Task: estimate the PBE result for Hf3GeO8 (space group No. 38).
Answer: average electron effective mass 0.62 m_0

Task: estimate the PBEsol result for ScGaInAlO6 (space group No. 8) (-0.8% uniaxial strain parallel to [010]).
Answer: average electron effective mass 0.33 m_0

Task: estimate the GFN1-xTB (tight binding) result for W2Mo2S7Se (space group Pm) (remark: doubtful: it relaxed to a cell whose proportions differ from the given one's by over 8%).
Answer: average electron effective mass 0.79 m_0

Task: estimate the PBE result for cotunnite HfO2 (space group No. 62) (at 4.5 gigapascals).
Answer: average electron effective mass 0.87 m_0

Q: What does PBEsol give for the calcium zinc oxide CaZnO2 (space group No. 160) (R3m configuration, 38% heteroatomic pairs)?
A: The average electron effective mass is 0.37 m_0.

Task: estimate the mBJ result for the lithium platinum fluoride Li2PtF6 (space group No. 136) (+1% isotropic strain within the (001) plane) (remark: doubtful).
Answer: average electron effective mass 2.95 m_0

Q: What does GLLB-SC give for the zirconium titanium oxide ZrTi3O8 (space group No. 115) (-3.6% isotropic strain within the (110) plane)?
A: The average electron effective mass is 0.89 m_0.

Task: estimate the vdW-DF-C09 result for the scandium silver bromide ScAgBr4 (space group No. 10) (-2.4% strain along [001], no Poisson relaxation) (remark: doubtful).
Answer: average electron effective mass 1.39 m_0

Task: estimate the r2SCAN result for the lithium indium gallium oxide Li2InGaO4 (space group No. 12).
Answer: average electron effective mass 0.38 m_0

Task: estimate the GFN1-xTB (tight binding) result for 2H-SiC (space group No. 186) (-0.8% isotropic strain within the (10-10) plane).
Answer: average electron effective mass 0.54 m_0
Experiment gives unstrained SiC (phase not stated) an electron mass of 0.6 m_e (mean value).

Q: What does PBEsol give for the indium gallium aluminum antimonide In3GaAl2Sb6 (space group No. 115) (remark: doubtful: the gap is so narrow that the bands may be inverted)?
A: The average electron effective mass is 0.02 m_0.

Q: What does PBE give for Na2SnTeO6 (space group No. 148)?
A: The average electron effective mass is 0.55 m_0.

Q: What does PBEsol give for the lead hafnium titanium oxide Pb3HfTi2O9 (space group No. 65)?
A: The average electron effective mass is 0.71 m_0.

Task: estimate the PBE result for the sodium nickel vanadium oxide NaNiVO4 (space group No. 63) (remark: doubtful).
Answer: average electron effective mass 5.83 m_0

Q: What does PBE give for GeO (space group No. 31)?
A: The average electron effective mass is 0.40 m_0.

Task: estimate the r2SCAN result for the scandium gallium nitride Sc4Ga3N7 (space group No. 12).
Answer: average electron effective mass 0.47 m_0